Computed values

We ran rSCAN on LiCd$_{3}$ (space group P6$_{3}$/mmc) and found that its calculated bandgap energy is 0.00 eV.
When PtS (space group P4$_{2}$/m) is calculated with HSE06 hybrid DFT, the calculated bandgap energy is 1.20 eV. When PtS (tetragonal, B17, P42/mmc) is measured, the band gap is 0.64 eV (polycrystal, thermal gap, p-type).
We ran r2SCAN0 on Hf$_{2}$ZrTiO$_{8}$ (space group Pm) (biaxially strained by -2.4% in the (001) plane) and found that its calculated bandgap energy is 5.69 eV.
When Pb$_{2}$SnTiO$_{6}$ (space group Fm-3m) (external pressure of 4.5 GPa) is calculated with HSE06 hybrid DFT, the calculated bandgap energy is 4.29 eV.